DFT results

[r²SCAN] cubic SnNbCo₂: calculated electronic band gap = 0.0 eV
[r²SCAN] K₃Rb₂CsF₆ (C2/m): calculated electronic band gap = 6.4 eV
[HSE06] V₇Ba₈O₂₂ (C2/m): calculated electronic band gap = 1.7 eV
[HSE06] Tl3YAc2S6 (C2/m): calculated electronic band gap = 2.5 eV
[HSE06] Co₂NaF₆ (C2/m): calculated electronic band gap = 0.4 eV
[HSE06] YDy₂Cs₃S₆ (C2/m) (remark: 4f levels left out): calculated electronic band gap = 3.0 eV
[r²SCAN] Bi₂Sr₂O₅ (Ima2): calculated electronic band gap = 2.2 eV
[HSE06] C8H4Br3N (P21/c): calculated electronic band gap = 3.9 eV